Calculated properties

At the DD-RSH-CAM level, interstitial Ta in zincblende CdS (remark: further charges may be stable) shows a trap level E_t − E_v (5+/4+) of 0.71 eV, a trap depth E_c − E_t (5+/4+) of 1.97 eV, a trap level E_t − E_v (4+/3+) of 1.27 eV, a trap depth E_c − E_t (4+/3+) of 1.41 eV, a trap level E_t − E_v (3+/2+) of 1.97 eV and a trap depth E_c − E_t (3+/2+) of 0.71 eV.

According to HSE06, Ca on Hf's site next to Ti on Hf's site in monoclinic HfO2 [P21/c] has a binding energy of the complex (Ca_Hf′′ + Ti_Hf^{×} → (Ca_Hf-Ti_Hf)′′, isolated defects minus complex) of 0.35 eV and a binding energy of the complex (Ca_Hf′′ + Ti_Hf′ → (Ca_Hf-Ti_Hf)′′′, isolated defects minus complex) of -0.31 eV.

At the r2SCAN+U level, BaVOF4 [Fdd2] shows a magnetization M of 0.14 Bohr magnetons per atom.

According to r2SCAN, a Cu2CdSiSeS3(010) slab [Cm] (outermost layer Cu, subsurface S) has an average surface stress (f_xx + f_yy)/2 (positive in tension) of 0.0 N/m.